HSE06 on r2SCAN geometries run on low-density non-crystalline InGaZnO4 (mass density 5.53 g/cm³), O atom (neighbours Ga at 1.78 Å (which has 4 O), In at 1.98 Å (4 O); 3.89 Å from the defect) at an O vacancy (charge +2; the missing O was bonded to 3 In and 1 Zn; nearest metals In at 2.2 Å, In at 2.4 Å, In at 2.8 Å, In at 3.3 Å and Zn at 3.5 Å) (remark: such values missed their lab check; a learned potential made the glass; includes a lasting rearrangement of the glass) finished: ¹⁷O C_Q = -5.97 MHz, electric-field-gradient (EFG) asymmetry η = 0.75